Within DD-RSH-CAM, Cu<sub>2</sub>MoSe<sub>4</sub> (copper molybdenum selenide) [No. 111] is found to have a calculated energy band gap of 1.6 eV.
The (100) surface of Ti-Rh-Al compound TiRh<sub>2</sub>Al [No. 139] (6.2 Å film) was studied in HISS, where its calculated energy band gap equals 0.0 eV.
The (110) surface of Sc-Pd-Ag compound Sc<sub>2</sub>PdAg [No. 123] (14.1 Å film) was studied in DFT-HSE06, where its calculated energy band gap equals 0.0 eV.
Within DFT-HSE06, silver thiogallate [No. 156] is found to have a calculated energy band gap of 1.8 eV. Measurements on AgGaS2 (I-42d) find a band gap of 2.62 eV (298 K).